First-principles data

crystal  symmetry  functional  result  lab value
Mn3Pd5  Cmmm  PBE  max. atomic moment 3.88 μ_B; saturation magnetic polarisation J_s 0.40 T; magnitude of the spin polarisation of the Fermi-level density of states 17 %; energy advantage of parallel spin alignment over the best alternative arrangement -131 meV per magnetic atom  ordered moment = 3.4 μB (orthorhombic, powder, for Mn, other of two inequivalent Mn sites, neutron diffraction)
Rb₄AuF₅  R3̄m  r2SCAN  formation enthalpy -2.45 eV per atom  -
NaRhS₂  P3̄m1  HSE06  calculated bandgap energy 2.13 eV  -
Cs2CaScI6  P63/mmc  HSE06  calculated minimum direct band gap 1.36 eV  -
NaZnH3  C2/c  HSE06  calculated bandgap energy 4.38 eV  -
Rb₃AuSn₂O₃  P3̄m1  HSE06  calculated bandgap energy 1.63 eV  -
Mg2FeRuO6  R3  r²SCAN+U  formation enthalpy -2.07 eV per atom  -
Ti₄TcSi₂B  Ima2  r2SCAN  volumetric mass density 5.33 g cm⁻³; E_compound − E_competing phases 40 meV per atom; cohesion energy 5.88 eV per atom; N(E_F) 0.48 per eV per atom  -